DFT results

Q: What does DFT-r2SCAN give for Zr6Pt7Ga16 [No. 225]?
A: The compression modulus is 135 GPa.

Q: What does DFT-r2SCAN give for AgAl7 [No. 225]?
A: The compression modulus is 94 GPa.

Q: What does DFT-r2SCAN give for Sr3WN4 [No. 31]?
A: The compression modulus is 78 GPa.

Q: What does DFT-r2SCAN give for Mg2ScNbN4 [No. 10]?
A: The compression modulus is 198 GPa.

Task: estimate the DFT-r2SCAN result for CsPr(SO4)2 [No. 52].
Answer: compression modulus 31 GPa

Q: What does r²SCAN+U give for CeMoBO6 [P21/c]?
A: The compression modulus is 90 GPa.

Q: What does DFT-r2SCAN give for Ca2In8Bi [P4/mmm]?
A: The compression modulus is 40 GPa.

Task: estimate the DFT-r2SCAN result for MgRh2Al2 [No. 127].
Answer: compression modulus 154 GPa

Task: estimate the DFT-r2SCAN result for MnZn5 [No. 8].
Answer: compression modulus 90 GPa

Task: estimate the DFT-r2SCAN result for Sr2Pd2Cu [Immm].
Answer: compression modulus 60 GPa

Task: estimate the DFT-r2SCAN result for LaIrPd [No. 74].
Answer: compression modulus 150 GPa

Task: estimate the r²SCAN+rVV10 result for YFe [No. 166].
Answer: compression modulus 36 GPa

Q: What does DFT-r2SCAN give for FeNi9Ge2 [No. 123]?
A: The compression modulus is 212 GPa.

Q: What does DFT-r2SCAN give for CrFe3As4 [No. 6]?
A: The compression modulus is 74 GPa.

Task: estimate the DFT-r2SCAN result for Ba2Zn3GaGe4 [No. 115].
Answer: compression modulus 60 GPa

Task: estimate the DFT-r2SCAN result for LaGdCu2O2S2 [No. 99].
Answer: compression modulus 94 GPa

Task: estimate the r²SCAN+U result for CoCrO4 [No. 62].
Answer: compression modulus 36 GPa

Q: What does DFT-r2SCAN give for PdAuIn2 [No. 164]?
A: The compression modulus is 95 GPa.

Task: estimate the r²SCAN+rVV10 result for C4H7O2N [No. 4].
Answer: compression modulus 15 GPa

Task: estimate the DFT-r2SCAN result for Y6Cu5Ag [No. 65].
Answer: compression modulus 74 GPa

Task: estimate the DFT-r2SCAN result for Ti2MoC3 [No. 62].
Answer: compression modulus 285 GPa

Task: estimate the r²SCAN+rVV10 result for SrCa5P4 [No. 12].
Answer: compression modulus 38 GPa

Q: What does DFT-r2SCAN give for CaPtSi [No. 62]?
A: The compression modulus is 110 GPa.

Task: estimate the DFT-r2SCAN result for TiPdP [No. 62].
Answer: compression modulus 171 GPa